DFT (PBEsol) predicts that the (100) surface of Ba2TiSe4 in I4/mmm (7.4 Å film) (remark: doubtful: the cell's symmetry or starting geometry may have kept it from a lower structure) has a CBM depth below vacuum of 4.16 eV.
hybrid DFT (HSE06) predicts that Hg at the Cd position (Hg(Cd)) in a sheet of CdI2 (cadmium iodide) (1 of 16 replaced) has a CBM depth below vacuum of 4.12 eV.
r2SCAN+D3(BJ) gives the (10-10) facet of SrZnO2 (strontium zinc oxide) in P3_121, No. 152 (6.5 Å thick layer) a CBM depth below vacuum of 1.97 eV.
HSE06+D3(BJ) predicts that a 2D form of Sn3TeSe8 in R-3m, No. 166 (layer number N = 1) (remark: doubtful: this k-mesh is coarse for a metal) has a CBM depth below vacuum of 5.03 eV.